{"formula": "AlN (0001) face with adsorbed fluorine (F/top-layer Al atomic ratio = 0.75)", "case": "surface Al atom (bonded to 3 N, and to Cl of the adsorbate; 1.8 Å below the adsorbate-free surface's top heavy atom) beside intact adsorbed AlMe2Cl, θ = 1.00 nm⁻²", "xc": "r2SCAN ΔSCF on r2SCAN+rVV10 geometries", "remark": "its lab check passed, but had no case like this; the slab has an unscreened polarization field; the slab's own field lowers the top's lines by roughly 0.55 eV against the substrate's; its calibration, in a metal, may not carry over; at best metastable, as a reacted form is lower; a bond of the surface opens", "core-level Al 2p3/2 binding energy (from the vacuum level of the adsorbate-free surface, calibrated to one measured line) [eV]": 80.38}
{"formula": "bare (111)-oriented iridium surface", "case": "Al atom (in C2H6Al; bonded to 2 C, and to 3 Ir of the surface) of the adsorbed product of the step AlHMe2 → AlMe2* + H*, θ = 0.98 nm⁻²", "xc": "r2SCAN ΔSCF on r2SCAN+rVV10 geometries", "remark": "its lab check passed, but had no case like this; its calibration, in a metal, may not carry over; the product may have lower forms", "core-level Al 2p3/2 binding energy (from the Fermi level, calibrated to one measured line) [eV]": 72.57}
{"formula": "bare (111)-oriented aluminum surface", "case": "surface Al atom (bonded to 6 Al, and to Cl of the adsorbate; 0.3 Å above the adsorbate-free surface's top heavy atom) beside the adsorbed product of the step BCl3 → BCl2* + Cl*, θ = 0.91 nm⁻²", "xc": "RPBE ΔSCF on r2SCAN+rVV10 geometries", "remark": "its lab check passed, but had no case like this; the product may have lower forms", "core-level Al 2p3/2 binding energy (from the Fermi level, calibrated to one measured line) [eV]": 73.04, "core-level Al 2p3/2 binding-energy shift (relative to the substrate's own line) [eV]": 0.40}
{"formula": "bare (0001)-oriented cobalt surface", "case": "Al atom (bonded to 3 Cl, and to Co of the surface) of intact adsorbed AlCl3, θ = 1.19 nm⁻²", "xc": "PBEsol ΔSCF on r2SCAN+rVV10 geometries", "remark": "its lab check passed, but had no case like this; its calibration, in a metal, may not carry over; at best metastable, as a reacted form is lower", "core-level Al 2p3/2 binding energy (from the Fermi level, calibrated to one measured line) [eV]": 73.70}
{"formula": "hydroxylated hexagonal La2O3(0001), with 10.0 OH per nm²", "case": "Al atom (in CH3Al; bonded to C, and to 3 O of the surface) of the adsorbed product of the step O-H* + O-AlMe2* → (O)2AlMe* + CH4 (earlier: AlMe3 monomer binds at O-H and loses Me as CH4), coverage 0.83 per nm²", "xc": "HSE06 ΔSCF on r2SCAN+rVV10 geometries", "remark": "its lab check passed, but had no case like this; one of several forms of this termination; the surface is metastable, as it has a lower form; its calibration, in a metal, may not carry over; the product may have lower forms; a little less sure, as it converged slowly", "core-level Al 2p3/2 binding energy (from the vacuum level of the adsorbate-free surface, calibrated to one measured line) [eV]": 76.18}